* hexagonal platinum silicide Pt$_2$Si$_3$ [P6$_3$/mmc]: PBEsol reflectance at 589 nm 48.31 %, refractive index at 589 nm 2.989, extinction coefficient at 589 nm 2.687, extinction coefficient at 193 nm 2.051
* triclinic C$_{10}$H$_8$Cl$_2$CuI$_2$N$_2$ [P-1], uniaxially strained by +0.5% along [100]: r²SCAN hole mass (harmonic mean over directions) 1.913 m_e, largest spin moment on one atom 0.596 μB
* MoSi2-type AlAu$_2$: PBEsol bulk modulus 155 GPa
* Nb3Al2 [P4/mbm]: PET-MAD-S 1.6 (machine-learned potential) volume 17.1 Å³/atom
* Hf4Pt4Zn3Cd [P-1], +2.4% biaxial strain in the (010) plane: PBEsol density of states within about 0.4 eV of the Fermi level 0.452 states/eV per atom, energy relative to the unstrained cell 16.59 meV/atom, mean in-plane stress, positive in tension 6.329 GPa
* cubic Hf-Pt-Ni compound HfPtNi$_4$ [F-43m], sheared by +3.38% between the [001] and [110] axes: r²SCAN computed band gap 0.00 eV
* triclinic C$_{16}$H$_{16}$N$_2$S$_4$ [P-1]: DD-RSH-CAM computed smallest direct gap 4.365 eV
* MgTcF6 [R-3], at 10 GPa: r²SCAN lattice constant a 4.636 Å, lattice constant c 13.60 Å, density 4.649 g/cm³, mean distance to the nearest neighbour 1.921 Å